Formula, Space group, System, Method, Remark, Result
palmierite-type Ba3Nb2O8, "R-3m, rhombohedral", "substitutional arsenic impurity at the niobium site (As_Nb), 1 in 4", PET-OMat-S (machine-learned potential), -, substitution energy 3.86 eV
Hf2Ti2SnS10, "C2/m, monoclinic", -, rVV10, -, hole mass (harmonic mean over directions) 0.693 m_e
Ba2Al(10-10) surface, "P-62m, hexagonal", 22.7 Å film, GGA-PBEsol, -, density of states within about 0.2 eV of the Fermi level 1.111 states/eV per atom
Ni2In3, P-3m1, -, GGA-PBEsol, -, density of states within about 0.4 eV of the Fermi level 0.342 states/eV per atom
La2BiTe, I41/amd, "(101) surface, 11.6 Å film", HSE06, doubtful: it includes the strain energy of another functional's geometry, surface energy 0.72 J/m2
Ir3Co4Pt, P4mm, "(110) surface, 5.6 Å film", PET-OMat-S (machine-learned potential), -, surface energy 2.48 J/m2
CdAlAsSe(11-20) surface, "R3m, rhombohedral", 8.2 Å film, PBEsol+D3(BJ), -, calculated smallest direct gap 1.612 eV
In4PAs3, R-3m, -, GGA-PBEsol, without LO-TO splitting, highest zone-center phonon frequency 206 cm-1
WMoSe3Te, Pmm2, "neutral Se interstitial, 24-atom cell, from the pure elements", LDA, doubtful: it includes the strain energy of another functional's geometry, formation energy 2.05 eV
orthorhombic SrSnO3, "Pnma, orthorhombic", "substitutional indium impurity at the tin site (In_Sn), 25% In", vdW-DF-cx, "doubtful: the moment doesn't fit the electron count, so bands are partly filled on this k-mesh", net spin moment of the cell 0.832 μB; largest spin moment on one atom 0.101 μB
ZrTi2Fe3, "P4/mmm, tetragonal", "substitutional copper impurity at the iron site (Cu_Fe) (next to 6 Fe, 4 Ti and 4 Zr), 1 in 12", r²SCAN, -, density of states within about 0.4 eV of the Fermi level 0.430 states/eV per atom
CaMg2Zn9, "C2/m, monoclinic", -, PET-MAD-S 1.6 (machine-learned potential), -, formation energy -0.24 eV/atom
MgCd4S3Se2, "Cm, monoclinic", -, HISS+SOC, -, calculated widest gap near the Fermi level 2.530 eV; calculated gap between filled and empty levels 2.530 eV
K2Cu3Se4O12, "P-1, triclinic", "substitutional chlorine impurity at the oxygen site (Cl_O) (site 5 of 6), 1 in 24", HSE06, -, calculated widest gap near the Fermi level 1.351 eV; calculated gap between filled and empty levels 0.516 eV; net spin moment of the cell 5 μB; largest spin moment on one atom 0.787 μB
Ag2SiSeTe2, "Cm, monoclinic", -, HSE06, -, calculated widest gap near the Fermi level 1.090 eV; calculated gap between filled and empty levels 1.090 eV
MnFe2Al3, "P4/mmm, tetragonal", -, GGA-PBEsol, -, lattice constant a 2.847 Å; lattice constant c 8.768 Å; density 5.783 g/cm³; mean distance to the nearest neighbour 2.463 Å; shortest distance between two atoms 2.437 Å